Computed values

Calculations on CoSnSi (space group F4̄3m) (with the lattice vectors of CoAlSi) with r²SCAN yield a magnetic moment of 0.0 Bohr magnetons per atom.
With r²SCAN, we obtain for Na2MoO2Se2 (space group C2/c) (remark: without LO-TO splitting) a highest Γ-point phonon frequency of 902 cm^-1.
Calculations on CaCu₂O₄ (space group I4₁/a) (with the lattice vectors of SrCu₂O₄) with r2SCAN+D3(BJ) yield a calculated minimum vertical band gap of 0.855 eV.
Calculations on Ba₂MgSeO₆ (space group Fm3̄m) with r²SCAN (remark: without LO-TO splitting) yield a highest Γ-point phonon frequency of 675 cm^-1.
Calculations on ZnSb2Te (space group R3m) with SevenNet-0+D3(BJ) (machine-learned potential) (remark: without LO-TO splitting) yield a highest Γ-point phonon frequency of 184 cm^-1.
With r²SCAN, we obtain for CaAl₂As₂ (space group R3̄m) an elastic constant C13 of 33.43 GPa, an elastic constant C33 of 117.4 GPa, an elastic constant C44 of 41.65 GPa, a Voigt-Reuss-Hill Poisson ratio ν_VRH of 0.221, a longitudinal wave velocity of the polycrystalline aggregate of 5.952 km/s and a transverse acoustic velocity vT in polycrystalline form of 3.564 km/s.
Calculations on SnGe (space group P3m1) with SCAN yield a calculated E_gap of 0.0 eV.
Calculations on WVSe₃Te (space group P3m1) with HSE06+D3(BJ) yield a magnetic moment of 0.2 Bohr magnetons per atom.
Calculations on FrAuS (space group Cmcm) with r²SCAN (remark: without LO-TO splitting) yield a highest Γ-point phonon frequency of 344 cm^-1.
With MACE-MPA-0+D3(BJ) (machine-learned potential), we obtain for Bi₂S₂Se (space group R3m) a wavenumber of the lowest-lying optical phonon at the Brillouin zone centre (negative if imaginary) of 45.52 cm^-1.
With AM05, we obtain for ZrHf₂Ru₃ (space group P4/mmm) an E_form of -0.7 eV per atom.
With r²SCAN, we obtain for MgRh5 (space group R32) (+2.4% biaxial strain in the (0001) plane) a lattice strain perpendicular to the (0001) planes of -1.792 %.